Calculated properties

Q: What does DFT-r2SCAN give for AgGdTe2 (space group P-421m, tetragonal)?
A: The hole mass (harmonic mean over directions) is 0.439 m_e and the largest spin moment on one atom is 6.778 μB.

Task: estimate the AM05 result for Al2SeSi (space group I-42d, tetragonal).
Answer: hole mass (harmonic mean over directions) 0.559 m_e

Q: What does DFT-r2SCAN give for half-Heusler CaLiP (space group F-43m, cubic) (remark: doubtful)?
A: The hole mass (harmonic mean over directions) is 2.250 m_e.

Q: What does r2SCAN+D3(BJ) give for CdHg2S5Zn2 (space group R3m, rhombohedral)?
A: The hole mass (harmonic mean over directions) is 0.287 m_e.

Task: estimate the mBEEF result for CaSSe2Zn2 (space group I-4m2, tetragonal).
Answer: hole mass (harmonic mean over directions) 1.121 m_e

Task: estimate the DFT-PBEsol result for LaNbO6Sr2 (space group I4/m, tetragonal) (remark: doubtful).
Answer: hole mass (harmonic mean over directions) 2.247 m_e

Task: estimate the WC result for O8Rb2Se2Sr (space group R-3m, rhombohedral) (remark: doubtful).
Answer: hole mass (harmonic mean over directions) 3.294 m_e

Q: What does r2SCAN+D3(BJ)-ATM+SOC give for BaRb2S4Th (space group P2/m, monoclinic) (remark: doubtful)?
A: The hole mass (harmonic mean over directions) is 0.887 m_e.

Q: What does BLYP give for CdNa2Se2 (space group P3m1, trigonal)?
A: The hole mass (harmonic mean over directions) is 0.305 m_e.

Task: estimate the MS0 result for B4InP4Sb (space group I-4, tetragonal).
Answer: hole mass (harmonic mean over directions) 0.533 m_e

Task: estimate the DFT-PBEsol result for Cd6S5Se (space group R3m, rhombohedral).
Answer: hole mass (harmonic mean over directions) 0.332 m_e, shear modulus (Hill average) 17.14 GPa, Young's modulus (Hill average) 46.93 GPa, elastic constant C11 84.54 GPa and elastic constant C12 50.76 GPa

Q: What does DFT-HSE06 give for H2HfSe (space group R3m, rhombohedral) (remark: doubtful)?
A: The hole mass (harmonic mean over directions) is 0.640 m_e.

Task: estimate the DFT-r2SCAN result for F2K3Rb3Te2 (space group Fmmm, orthorhombic).
Answer: hole mass (harmonic mean over directions) 0.709 m_e, highest zone-centre vibration of the computed cell 237.1 cm⁻¹ and energy of mixing from Rb3TeF and K3TeF in the Pm-3m structure 9.004 meV/atom

Task: estimate the DFT-PBEsol result for Ga5P4Sb (space group Imm2, orthorhombic).
Answer: hole mass (harmonic mean over directions) 0.272 m_e, shear modulus (Hill average) 47.59 GPa, Young's modulus (Hill average) 118.2 GPa, Poisson's ratio (Hill average) 0.241 and Vickers hardness (empirical estimate) 7.187 GPa

Q: What does MGGAC give for Bi3In3S2Se2Te5 (space group Cm, monoclinic)?
A: The hole mass (harmonic mean over directions) is 0.547 m_e.

Task: estimate the DFT-HSE06 result for AgK5O2Te (space group P4/mmm, tetragonal).
Answer: hole mass (harmonic mean over directions) 1.483 m_e

Q: What does HLE17 give for Al2GeO5 (space group Cmcm, orthorhombic) (remark: doubtful)?
A: The hole mass (harmonic mean over directions) is 2.357 m_e.

Q: What does BEEF-vdW give for As4Ca2SiSn (space group I-4, tetragonal)?
A: The hole mass (harmonic mean over directions) is 0.329 m_e.

Task: estimate the mBJ result for Cs2Mg2CuAgSe4 (space group C2/m) (remark: doubtful).
Answer: hole mass (harmonic mean over directions) 1.442 m_e

Task: estimate the DFT-PBEsol result for Cu2Se2Sr (space group I4/mmm, tetragonal) (remark: doubtful).
Answer: hole mass (harmonic mean over directions) 1.043 m_e

Q: What does DFT-r2SCAN give for CaO6Zn5 (space group C222, orthorhombic)?
A: The hole mass (harmonic mean over directions) is 1.036 m_e.

Q: What does DFT-HSE06 give for O3P2Zr3 (space group Cmcm, orthorhombic) (remark: doubtful)?
A: The hole mass (harmonic mean over directions) is 1.760 m_e.

Q: What does DFT-r2SCAN give for AlGaNP (space group Pmc21, orthorhombic)?
A: The hole mass (harmonic mean over directions) is 0.478 m_e.

Task: estimate the rev-vdW-DF2 result for Ag2S3SeSiSr (space group P1, triclinic).
Answer: hole mass (harmonic mean over directions) 0.370 m_e

Q: What does DFT-PBEsol give for Ag2Ba2Sc2SeTe5 (space group Amm2, orthorhombic)?
A: The hole mass (harmonic mean over directions) is 0.269 m_e, the shear modulus (Hill average) is 24.43 GPa, the Young's modulus (Hill average) is 62.04 GPa, the highest zone-centre vibration of the computed cell is 207.5 cm⁻¹, the energy of mixing from BaScAgSe3 and BaScAgTe3 in the Cmcm structure is -0.961 meV/atom and the Poisson's ratio (Hill average) is 0.270.

Q: What does DFT (LDA) give for BaCdOSe (space group P63mc)?
A: The hole mass (harmonic mean over directions) is 0.398 m_e, the shear modulus (Hill average) is 22.65 GPa, the Young's modulus (Hill average) is 60.02 GPa, the elastic constant C11 is 99.40 GPa and the elastic constant C12 is 56.09 GPa.

Q: What does rVV10 give for AsCdISr (space group R-3m, rhombohedral)?
A: The hole mass (harmonic mean over directions) is 0.264 m_e, the shear modulus (Hill average) is 13.72 GPa, the Young's modulus (Hill average) is 35.09 GPa, the elastic constant C11 is 56.78 GPa and the elastic constant C12 is 19.49 GPa.

Task: estimate the DFT-HSE06 result for CaSc2TiO6 (space group R-3) (remark: doubtful).
Answer: hole mass (harmonic mean over directions) 1.115 m_e

Task: estimate the DFT-PBEsol result for Be2CdTe6Zn3 (space group P3m1, trigonal).
Answer: hole mass (harmonic mean over directions) 0.327 m_e, shear modulus (Hill average) 24.68 GPa, Young's modulus (Hill average) 63.73 GPa, elastic constant C11 85.21 GPa and elastic constant C12 32.53 GPa

Q: What does DFT-HSE06 give for AsIn6P4Sb (space group Cm, monoclinic)?
A: The hole mass (harmonic mean over directions) is 0.130 m_e and the energy of mixing from In3P2As and In3P2Sb in the Cm structure is 2.449 meV/atom.

Q: What does DFT-r2SCAN give for InN4ScY2 (space group Pmm2, orthorhombic)?
A: The hole mass (harmonic mean over directions) is 0.418 m_e.

Q: What does DFT-r2SCAN give for BaO3Sn2 (space group C2/c, monoclinic)?
A: The hole mass (harmonic mean over directions) is 0.731 m_e.